First-principles data

At the r2SCAN+rVV10 level, the etch step CH3Cl(g) → CH3 (on 1 O) + Cl (on 1 Mg) (CH3Cl breaking its C-Cl bond) on bare MgO(100) (1.41 nm² cell) (remark: not checked against measurements) shows a reactant adsorption energy (negative if bound) of -0.40 eV and a reaction energy from separated reactants to product of -0.38 eV.
At the rev-vdW-DF2//r2SCAN+rVV10 level, the etch step CH3Cl(g) → CH3 (on 1 Si) + Cl (on 1 Si) (CH3Cl breaking its C-Cl bond) on bare CoSi2(111), ending in a Si-Co-Si trilayer (1.10 nm² cell) (remark: not checked against measurements) shows an adsorption energy before reaction (negative if bound) of -0.24 eV and a reaction energy from the separated reactants to the product of -1.73 eV.